First-principles data

| Crystal | Space group | Case | Method | Remark | Result |
|---|---|---|---|---|---|
| TaMoIr2Co4 | Amm2 | - | DFT (PBEsol) | - | density of states within about 0.4 eV of the Fermi level 0.814 states/eV per atom; spin polarisation near the Fermi level -0.87 %; largest spin moment on one atom 0.245 μB |
| CoNiGe2 | Pmn2_1 | (010) slab, slab thickness = 10.6 Å | AM05 | - | density of states within about 0.2 eV of the Fermi level 0.789 states/eV per atom |
| Ba2PI | R-3m | - | hybrid DFT (HSE06) | - | formation energy -1.7 eV per atom |
| Li2CoGeS4 | Pc | Cu substituting for Co, 1 in 4 | DFT-LDA | - | net spin moment of the cell 9.998 μB; largest spin moment on one atom 2.208 μB |
| Hf7C3 | R-3m | - | DFT (PBEsol) | - | density of states within about 0.4 eV of the Fermi level 0.588 states/eV per atom |
| ordered HfTe1.5Se1.5 | Pm | - | BEEF-vdW | doubtful | density of states within about 0.4 eV of the Fermi level 0.224 states/eV per atom |
| TiCu2Sb | P4/mmm | - | DFT (PBEsol) | - | density of states within about 0.4 eV of the Fermi level 0.480 states/eV per atom |
| PdGeSe3 | C2/m | substitutional gallium impurity at the germanium site, 1 of 6 replaced | hybrid DFT (HSE06) | doubtful: it includes the strain energy of another functional's geometry | substitution energy 0.3 eV |